With DFT (r2SCAN), we obtain for NaCaAs in F-43m, no. 216 a mean clamped-ion dielectric constant of 5.714, a n_avg (long-wavelength limit, mean over directions) of 2.390 and a birefringence Δn (n_e − n_o) of 0.000. With EV93, we obtain for AgIn5S4Se4 in P-42m, no. 111 (remark: doubtful) a mean clamped-ion dielectric constant of 6.098 and a n_avg (long-wavelength limit, mean over directions) of 2.469.